Computed values

* TiVSi2(100) [No. 71], 5.1 Å thick film: RPBE (remark: doubtful: it includes the strain energy of another functional's geometry) surface energy 1.54 J/m²
* SrSnS3 [No. 62], neutral Sn_S (next to 1 Sn), vs. pure elements, 40 atoms/cell: r2SCAN meta-GGA defect formation enthalpy ΔH_f 3.86 eV